Calculated properties

monoclinic YScW2N6 (C2/c) | r2SCAN | conduction-band Fröhlich electron–phonon coupling constant 1.39 | electron polaron stabilization energy 101 meV | polaron-renormalized electron effective mass 1.6 m0 | Fröhlich electron-phonon coupling parameter for holes 1.24 | hole-polaron binding energy Eb 90 meV | effective mass of the hole polaron 1.2 m0
tetragonal ZnBeTe2 (P-4m2), p-type conduction | r²SCAN + spin-orbit coupling | S at carrier concentration 1e+18 cm⁻³ and T = 900 K 600 μV/K | S at carrier concentration 1e+19 cm⁻³ and T = 900 K 404 μV/K | S at carrier concentration 1e+20 cm⁻³ and T = 900 K 222 μV/K | S at carrier concentration 1e+21 cm⁻³ and T = 900 K 87 μV/K
B20 PtAl (P213) | HSE06 + spin-orbit coupling | number density of carriers of each sign without doping at 300 K 7.9e+20 cm^-3 | number density of carriers of each sign without doping at 600 K 8.4e+20 cm^-3 | number density of carriers of each sign without doping at 900 K 9.2e+20 cm^-3
orthorhombic KB3N2H12 (Cmcm) | r2SCAN (remark: has imaginary modes) | minimum phonon frequency (negative if imaginary) -198 cm-1 | frequency of the highest phonon mode 3484 cm-1 | highest long-wavelength LO phonon frequency ωLO 3483 cm-1
rhombohedral ScInO3 (R-3), T = 300 K | r2SCAN | upper cut-off frequency enclosing 50% of the integrated spectral thermal conductivity κ(ω) 67 cm-1 | upper cut-off frequency enclosing 90% of the integrated spectral thermal conductivity κ(ω) 181 cm-1
paraelectric LiNbO3, p-type conduction | r²SCAN + spin-orbit coupling | maximum power factor per unit relaxation time (PF/τ) at 300 K 24 ×10¹⁰ W/(m K² s) | maximum power factor per unit relaxation time (PF/τ) at 600 K 44 ×10¹⁰ W/(m K² s) | maximum power factor per unit relaxation time (PF/τ) at 900 K 56 ×10¹⁰ W/(m K² s)
stannite Cu2ZnSiS4 (I-42m) | r2SCAN | ε_inf 6.76 | lattice contribution to the permittivity ε_latt 2.31 | n 2.60 | optical anisotropy Δn 0.080 | normal-incidence reflectivity from ε∞ 0.198 | αe 22.5 Å³ per formula unit
Ge2SiSe4 (P21/c), at 300 K | r²SCAN+rVV10 | frequency below which phonons contribute 50% of κL in 100 nm grains 26 cm-1 | frequency below which phonons contribute 90% of κL in 100 nm grains 66 cm-1